Computed values

At the hybrid DFT (HSE06) level, Be2SeS [Pmn2_1, #31] shows a hole Fermi surface complexity factor (HSE06) of 1.4, a hole mass m_h along the lowest-mass direction with the HSE06 hybrid functional of 0.25 mₑ, a HSE06 hole effective mass along the heaviest direction of 1.42 mₑ, a smallest HSE06 direct gap between the top two valence bands near the band edge of 0.26 eV, an assured hole complexity factor calculated with the HSE06 hybrid functional of 1.4 and an assured hole density-of-states effective mass (HSE06) of 0.64 mₑ.
According to hybrid DFT (HSE06), CaBePH [P4/nmm, #129] has a hole Fermi surface complexity factor (HSE06) of 8.4, a hole mass m_h along the lowest-mass direction with the HSE06 hybrid functional of 0.43 mₑ, a smallest HSE06 direct gap between the top two valence bands near the band edge of 0.04 eV, an assured hole complexity factor calculated with the HSE06 hybrid functional of 6.7 and an assured hole density-of-states effective mass (HSE06) of 2.19 mₑ.